α-cristobalite SiO2(101) slab bearing 4.9 single silanols (≡Si-OH) per square nanometer of surface, band of the antisymmetric Hf-Cl stretch of Cl bonded to Hf (mixed with the skeletal bend at Hf bonded to two Cl and three O; 2 modes per cell) at the reacting site after the step O-HfCl3* + iPrOH → O-HfCl2(OiPr)* + HCl (earlier: HfCl4 binds at O-H and loses Cl as HCl), cell area 1.6 nm² by rev-vdW-DF2 (remark: the product may have lower forms) -> mean bond length ⟨r⟩ of the stretching bonds 2.400 Å